NiAl₂ (space group P-3m1, trigonal)
functional: PBE
mean density of states in a window of roughly ±0.4 eV centred on EF: 0.437 states/eV per atom

natisite-type TiLi₂SiO₅, Bi_Ti center, 1 of 4 replaced
functional: LDA+U
total spin moment per cell: 0.960 μ_B
largest on-site spin moment: 0.200 μ_B

Mg2SnBr6 (space group C2/m), sheet, 1 layer
functional: PBEsol+D3
remark: doubtful: it includes the strain energy of another functional's geometry
E_form: -1.44 eV/atom

Ag₂KSbS₄ (space group I-42m, tetragonal), Mn_Ag center, 1 of 8 replaced
functional: PBE
remark: doubtful: the moment doesn't fit the electron count, so bands are partly filled on this k-mesh
total spin moment per cell: 4.25 μ_B
largest on-site spin moment: 3.906 μ_B